amorphous In-Ga oxide (In:Ga = 1:2), O atom (neighbours Ga at 2.02 Å (which has 5 O), In at 2.07 Å (5 O), In at 2.11 Å (5 O), Ga at 2.20 Å (5 O); 2.73 Å from the defect) at an O vacancy (charge 0; the missing O was bonded to 2 In and 2 Ga; nearest metals Ga at 1.5 Å, In at 1.9 Å, In at 2.3 Å, Ga at 2.5 Å and Ga at 3.4 Å) by r²SCAN with a full core hole (remark: such values missed their lab check; a learned potential made the glass) => O K-edge XAS onset shift vs. the same atom in the defect-free structure -0.23 eV, shift of the intensity-weighted mean energy of the O K-edge absorption vs. the same atom with the defect absent -0.06 eV
β-Si3N4(0001) (θ_F = 6.0 nm⁻², θ_NH = 6.0 nm⁻²), etch step (*N)2SiF2 + Cl(g) → (*N)SiClF2 + *N• (Cl• breaking the Si-N back bond, from the Si side; once the site has reacted with 1 HF; the site also has a dative bond to *NH2), periodic surface cell, 1.50 nm² in area by HSE06-D3(BJ)//r²SCAN+rVV10 (remark: this method missed its lab check on barriers; any barrier to the etchant's arrival is left out; semilocal DFT tends to lower or remove radicals' barriers; the saddle covers only a later part of the step; the saddle may be that of another motion; without the halogen atom's spin-orbit coupling) => TS energy relative to separated reactants 0.03 eV
an antiparallel bilayer of H-WTe2 on GaS in AbbA AcA stacking, sites lettered from the bottom, anions in capitals, strained to a common lattice by LDA (remark: not checked against measurements) => E − E(AbbA BaB) 67.98 meV per unit cell, vertical separation between the closest atomic planes of neighboring layers 3.922 Å, potential step (top vacuum minus bottom vacuum) 10.5 mV
cluster of 5 Fe atoms on Ti(0001), most stable structure that is 3D or stands on the surface by PBEsol (remark: includes a change of the slab's own moment; the program warned about an electronic state; the slab's magnetism may be an artefact; its magnetic state differs between methods) => shortest Fe-Fe bond length in the cluster 2.22 Å, shortest distance to a surface Ti atom 2.20 Å, net Hirshfeld spin moment of the cluster 7.3 Bohr magnetons, cluster adhesion energy referenced to the unrelaxed gas-phase cluster in its supported shape (positive means bound) 13.78 eV
bare Ru(0001), band of the in-plane vibration of H bonded to three Ru (mixed with the bend of NH bonded to three Ru; 2 modes per cell) at the reacting site after the step NH2* → NH* + H* (earlier: NH2 is adsorbed alone), 1.0 nm² cell by PBEsol (remark: not checked against measurements; the product may have lower forms) => absolute IR intensity A per cell (E-field perpendicular to the surface) 0.0 km/mol
amorphous In-Ga mixed oxide with a molar In-to-Ga ratio of 1:5, O atom (of a hydroxyl; neighbours Ga at 1.87 Å (which has 4 O), In at 2.19 Å (5 O); H at 0.999 Å; 1.0 Å from the defect) at interstitial H (charge +1; as a hydroxyl; nearest metals Ga at 2.4 Å, In at 2.6 Å, Ga at 2.7 Å, Ga at 2.9 Å and Ga at 3.0 Å), 1 eV broadening, energies calibrated against the measured ZnO peak by LAK with a full core hole on r²SCAN geometries (remark: not checked against measurements; a learned potential made the glass) => σ_peak of the O K-edge absorption (single peak) 1.62 Mb
Q³ α-cristobalite SiO2(101) surface (4.9 SiOH nm⁻²), band of the O-H stretch of OH bonded to Si (one mode per cell) at the reacting site after the step O-HfI3* + H2S → O-HfI2(SH)* + HI (earlier: HfI4 binds at O-H and loses I as HI), computational cell 1.6 nm² in area by r²SCAN+rVV10 (remark: such values missed their lab check in r2SCAN+rVV10; the product may have lower forms) => harmonic normal-mode frequency 3803 cm^-1, Morse-estimated fundamental ν01 3613 cm^-1, harmonic frequency of the deuterated isotopologue (D replacing H) 2770 cm^-1
PtAl2 in Fm-3m, Hf on Pt's site by optB86b-vdW on r²SCAN geometries (remark: not checked against measurements) => defect formation energy of dissolved Hf, chemical potentials fixed by bulk Hf and bulk Pt 4.59 eV